crystal	symmetry	system	method	remark	result
PbSnS3	Pnma	-	r2SCAN+rVV10	-	magnetization M 0.00 Bohr magnetons per atom
AlAs:Be ([Be] = 10^17.2 cm⁻³, growth temperature 900 °C, anion share 0.1)	-	-	VASP (PBEsol)	-	log₁₀(p/cm⁻³) 17.15; decimal logarithm of the solubility in atoms per cubic centimetre 19.15; dopant supersaturation -0.587 eV
Zr5CuSn3	P63/mcm	-	r2SCAN	-	cell volume per atom 21.1 Å³ per atom
(111) surface of gold at 100 Pa and 95 °C	-	-	VASP (RPBE)	-	lowest ΔE for place exchange with the second layer 0.00 eV; activation energy for O + H 0.70 eV; barrier height for OH + H 0.22 eV; log10(time to clean [s]) 10.1
Si(O)–Si dimer capped with H₂N– on the left and –H on the right	-	-	VASP (PBE, initial state)	-	Si 2p CLS (right atom) -0.10 eV
GaInAu	#216	-	r2SCAN+rVV10	-	cell volume per atom 21.1 Å³ per atom
AlIn3As4 on Ga4AsSb3 at −0.5% strain, cation first	-	-	VASP (LAK)	positive if it keeps its carrier in the second material	valence band offset (VBO) 0.749 eV; ΔE_c 0.176 eV
BePt₂	#140	-	PBE	-	cell volume per atom 12.9 Å³ per atom
Cu₂O:Li ([Li] = 10^15 cm⁻³, growth temperature 1100 °C, anion share 1)	-	-	HSE06 defect energies in mass-action equilibrium	a lower limit	decimal logarithm of the solubility in atoms per cubic centimetre 21.50
Au₂Ge₅Te₆Se₂(0001) slab	#164	-	r2SCAN	-	electron work function 5.59 eV
Al₂SrSe₄	#66	-	r2SCAN+U, at the ground state's structure	-	estimated depth of the Eu²⁺ 5d level below the conduction band minimum 0.92 eV
Rb26Si6O25	P-1	-	r2SCAN	-	cell volume per atom 21.6 Å³ per atom
Cd₂CaSb₂	#164	face: (0 0 1)	r2SCAN+rVV10, with faces that a learned potential relaxed and DFT didn't	-	E_f (5 nm NP, from slabs relaxed by MLIP, not DFT) -0.456 eV/atom
NiGd₂BaO₅	#71	-	r2SCAN+U	-	formation energy -3.06 eV/atom
AcGaGe	P63/mmc	-	r2SCAN	-	magnetization M 0.00 Bohr magnetons per atom
ZnSe doped to 10^16 cm⁻³ with lithium, grown at 780 °C in 10^−1 bar of hydrogen with the anion chemical potential a fraction 1 of the way from the anion-poor to the anion-rich limit, and subsequently annealed at 500 °C	-	-	our DFT code (r2SCAN)	-	log₁₀(p/cm⁻³) 17.38; decimal logarithm of the solubility in atoms per cubic centimetre 20.11; dopant supersaturation -1.29 eV